First-principles data

Within N12, the monoclinic LiSbS (010) surface [P2_1/m, monoclinic] (film thickness 15.2 Å) is found to have an electron work function of 3.90 eV. A (10-10)-oriented surface of hexagonal Zr6CuTe2 (zirconium copper telluride) [P-62m, hexagonal] (film thickness 19.7 Å) was studied in r2SCAN meta-GGA, where its electron work function equals 3.59 eV.